Simulation summary

Crystal & Case & Functional & Remark & Magnitude of the vacuum potential step across the slab [eV] \\
\hline
substrate-free ZrO$_2$ film 5 cation layers thick, cut parallel to the ($\bar{1}$11) plane of the monoclinic P21/c crystal & with 3 adsorbed NH$_3$ per face in a 44 Å² surface unit cell & r2SCAN on r2SCAN+rVV10 geometries & not checked against measurements; sensitive to the arrangement of H & 0.00 \\
free-standing (100) slab of tetragonal (P42/nmc) HfO$_2$ with 8 cation layers & indexed with a = 3.6 Å, b = 3.6 Å, c = 5.2 Å, coverage of 1 NH$_3$ per 37 Å² on each surface & LDA on r2SCAN+rVV10 geometries & not checked against measurements; it may have no barrier to the lower form; sensitive to the arrangement of H; only metastable & 0.00 \\